DFT results

crystal	space group	method	electron density of states mass [m_e]	effective density of conduction states at 300 K [per cm³]	distance to the next conduction band of its spin [eV]	distance to the conduction bottom of the other spin [eV]	hole mass [m_e]	hole density of states mass [m_e]
Eu(BH₄)₂	Pbcn	r2SCAN	1.2	3.5e+19	0.00	0.57	35	11